Simulation summary

## amorphous InGaZnO4, In atom (bonded to 6 O; 3.67 Å from the defect) at interstitial H (charge -1; as H on metal; nearest metals In at 1.9 Å, Zn at 2.1 Å, Ga at 2.1 Å, Zn at 2.3 Å and In at 3.1 Å)
HSE06 on r²SCAN geometries results
remark: such values missed their lab check, which had only other elements; a learned potential made the glass; usually not the lowest form at this charge
C_Q(¹¹⁵In): -250 MHz